First-principles data

dilithium selenide (Li2Se) in Fdd2
functional: HSE06
calculated bandgap: 3.66 eV

Pd2B in I4/mcm
functional: HSE06
calculated bandgap: 0.00 eV

ZnSc4Zr in P4/mmm
functional: HSE12s
calculated bandgap: 0.00 eV

AgInGeSe4 in I-4
functional: rev-vdW-DF2
calculated bandgap: 0.87 eV
experiment: AgInGeSe4 (tetragonal): band gap 1.58 eV

Sr2GeO4 in Ama2, -1% biaxial strain in the (010) plane
functional: HSE06
calculated bandgap: 4.95 eV

scandium cobalt carbide ScCoC2 in Amm2, same cell size and shape as YCoC2
functional: HSE06
calculated bandgap: 0.00 eV

Cd2HgS2Se in P1
functional: HISS+SOC
calculated bandgap: 1.59 eV

ZnO in Pm-3n
functional: AM05
calculated bandgap: 1.13 eV
experiment: ZnO (P63mc): band gap 3.4 eV (0 K)

TaMo3C2N2 in P3m1
functional: HSE06
calculated bandgap: 0.00 eV

CaIn2Se4 in I422
functional: HSE12s
calculated bandgap: 2.43 eV

ordered HgS0.25Se0.25Te0.5 in I-42m, -1.2% strain applied along the [110] axis
functional: HSE06
calculated bandgap: 0.00 eV

SrLaPd2 in P4/mmm
functional: HSE06
calculated bandgap: 0.00 eV

GaAl2B2As5 in R3m, same cell size and shape as InAl2B2As5
functional: HSE06
calculated bandgap: 0.88 eV

Co2GaGe in Fm-3m, +3% biaxial strain in the (001) plane
functional: rev-vdW-DF2
calculated bandgap: 0.00 eV

TaW3 in P4/nmm
functional: LDA+SOC
calculated bandgap: 0.00 eV

barium copper tin germanide BaCuSnGe2 in I4mm
functional: WC
calculated bandgap: 0.00 eV